Calculated properties

MgPrNi4 (F-43m), neutral Mg-on-Ni antisite, 24-atom cell by mBEEF -> net spin moment of the cell 6.68 μB, largest spin moment on one atom 2.028 μB
orthorhombic LiEuO$_2$ (Pnma) by hybrid DFT (HSE06) -> largest spin moment on one atom 5.943 μB
triclinic HfZr$_3$Nb(010) surface (P-1), 14.0-Å-thick slab by hybrid DFT (HSE06) -> calculated band gap 0.00 eV
monoclinic MnAl$_{10}$Au$_2$ (C2/m), long dopant–dopant distance by DFT (r2SCAN) -> shortest distance between the two Au atoms 3.939 Å
monoclinic ordered PbS$_{0.625}$Se$_{0.375}$ (Pm), neutral lead vacancy ($\mathrm{V_{Pb}}$) (site 1 of 8), 32-atom simulation cell, with respect to the elemental phases by SevenNet-0 (machine-learned potential) -> formation energy 1.43 eV
CdZn4Te5 (I-4), (100) surface, 19.4 Å film by HISS+SOC -> calculated smallest direct gap 2.143 eV
orthorhombic ordered Rb$_{0.5}$Cs$_{0.5}$Au$_2$As$_{0.75}$P$_{0.25}$ (C222) by hybrid DFT (HSE06) -> calculated band gap 1.68 eV
tetragonal VMoNi$_8$ (P4/m) by DFT (PBEsol) -> volume 11.0 Å³ per atom